antimony-doped SiGe (F-43m) with a dopant concentration of 8.7×10²⁰ atoms/cm³ (3.7% of the germanium replaced), atomically ordered alloy, neutral dopants on a regular lattice, r2SCAN cell of the dopant-free crystal
functional: r2SCAN
remark: not checked against measurements
spin-orbit correction to the Fermi energy measured from the conduction band minimum of the undoped host with rigid bands at the same electron density: 0.000 eV

O<sub>2</sub> as a molecular interstitial in an amorphous oxide with cation composition In:Zn = 1:3, at a site beside a void where it rests at charge 0 as a triplet O2 molecule, with O bonded to Zn at 2.36 Å, and O bonded to Zn at 2.31 Å
functional: r2SCAN
remark: a learned potential made the glass; not checked against measurements, and a related check on crystals missed; one site in one model; includes a lasting rearrangement of the glass
U_eff: 0.29 eV

CH<sub>2</sub>CH* on Si-terminated CoSi<sub>2</sub>(111)
functional: r2SCAN+rVV10//rev-vdW-DF2
remark: the same calculation in rev-vdW-DF2 missed its lab check
E<sub>form</sub> using CH<sub>4</sub> gas and H<sub>2</sub> gas as references: 1.74 eV

a 2-atom Cu cluster on Si(100)-(2×1), with one OH and one H on each dimer, and every OH on the same side of the row, lowest form found, unreacted with the surface
functional: PBEsol
remark: the same calculation in r2SCAN+rVV10 missed its lab check; an atom lies within the surface
E<sub>f</sub>/atom, referenced to the bulk metal: 1.38 eV
E<sub>b</sub>/n relative to isolated gas-phase atoms (positive = bound): 2.70 eV

gas-phase dissociation SiMe(OEt)2⁺ → Si(OEt)2 + CH3⁺
functional: ωB97M-V//ωB97X-D3(BJ)
remark: not checked against measurements
ΔE of dissociation at 0 K: 5.69 eV

amorphous HfO2 with 6.7 OH per nm², reaction O-H* + Hf(MeCp)2Me2 → O-Hf(MeCp)Me2* + MeCpH (Hf(MeCp)2Me2 = dimethylbis(methylcyclopentadienyl)hafnium) at a full inhibitor layer of butanethiol (bound by BuSH + OH* → C4H9S* + H2O; 3.3 per nm²), 1.19 nm² cell
functional: ωB97M-V//r2SCAN+rVV10
remark: not checked against measurements; a higher saddle may lie on the way; a surface atom is drawn up, over an unknown barrier; an unconfirmed saddle; one patch of a glass that a learned potential made
saddle-point energy relative to the isolated reactants: 2.28 eV
activation barrier from the adsorbed state: 3.23 eV
change in transition-state energy due to the inhibitor (inhibited − uninhibited, most favorable site on each): 2.18 eV

the gas-phase reaction [CdI2]2 → 2 CdI2
functional: a collision-limit estimate on ωB97M(2)//PBE0-D3(BJ)
remark: not checked against measurements
common logarithm of an upper bound on the high-pressure-limit rate constant in s⁻¹ at 200 °C: 7.2
common logarithm of an upper bound on the high-pressure-limit rate constant in s⁻¹ at 300 °C: 8.8
common logarithm of an upper bound on the high-pressure-limit rate constant in s⁻¹ at 400 °C: 10.0

the gas-phase reaction Te(iPr)2 + H2O → Te(iPr)(OH) + C3H8
functional: CCSD(T)//PBE0-D3(BJ)
remark: not checked against measurements; the barrier from the reactants' complex may be much higher
one-step barrier height in enthalpy at 298 K with respect to the free reactants: 251.8 kJ mol⁻¹